Formula  Space group  Method  N(E) within ~0.4 eV of E_F [states/eV per atom]  DOS spin polarization near E_F [%]  Largest local spin magnetic moment μ_spin [μB]
ordered Fe2Sb0.75As0.25  I4mm, no. 107  r2SCAN+rVV10  0.484  -27.02  2.944